- dried amorphous SiO₂ surface exposing strained Si sites (free OH density 1.4 nm⁻²), bis(ethylcyclopentadienyl)ruthenium adsorbed on a full inhibitor layer of butanethiol (bound by BuSH → C4H9S* + H*; 0.7 per nm²), surface cell area 1.45 nm²: r2SCAN+rVV10 (remark: not checked against measurements; one patch of a glass that a learned potential made; the slab has a lower form) molecular adsorption energy, E(surface + molecule) − E(surface) − E(molecule) -0.98 eV
- bare Ru(0001), tricarbonyl(trimethylenemethane)ruthenium adsorbed on a full inhibitor layer of butyltrihydroxysilane (bound by Si(nBu)(OH)3 → SiC4H11O3* + ½ H2; 5.1 per nm²), less one molecule per cell,, 1.57 nm² cell, gas at 10 Pa: transition-state theory on rev-vdW-DF2//r2SCAN+rVV10 (remark: not checked against measurements; the reference layer relaxed to a lower form; with estimated vibrations) log₁₀ of the equilibrium fractional surface coverage of the undissociated molecule at 250 °C, reactions excluded -10.1
- clean TiN (100) facet, reaction [C8H17O3P]H* + Ru(EtCp)2 → [C8H17O3P]Ru(EtCp)* + EtCpH (Ru(EtCp)2 = bis(ethylcyclopentadienyl)ruthenium) at a full inhibitor layer of octylphosphonic acid (bound by OctPO3H2 → PC8H18O3* + ½ H2; 5.0 per nm²), less one molecule per cell,, surface cell area 1.78 nm², p = 10 Pa: transition-state theory on rev-vdW-DF2//r2SCAN+rVV10 (remark: not checked against measurements; a lower path may exist; from a constrained structure, not a true saddle; its electronic state is in doubt; the final products' energy is unknown; with estimated vibrations) log10 of the net rate per site in s⁻¹ at 150 °C, ignoring competing reactions -88.3, log10 of the net rate per site in s⁻¹ at 250 °C, ignoring competing reactions -71.6, log10 of the net rate per site in s⁻¹ at 350 °C, ignoring competing reactions -60.3
- model Ru native oxide: disordered RuO₂ overlayer on Ru(0001), 3.8 OH per nm², reaction [C5H7O2]* + MoCl5 → Cl* + [C5H7O2]MoCl4* at a full inhibitor layer of acetylacetone (enol) (bound by Hacac + OH* → C5H7O2* + H2O; 2.5 per nm²), surface cell area 1.57 nm²: r2SCAN+rVV10 (remark: not checked against measurements; from a constrained structure, not a true saddle; one patch of a glass that a learned potential made; the top may be a constrained point on the way into the layer) transition-state energy relative to the separated reactants 0.23 eV, activation barrier from the adsorbed state 1.90 eV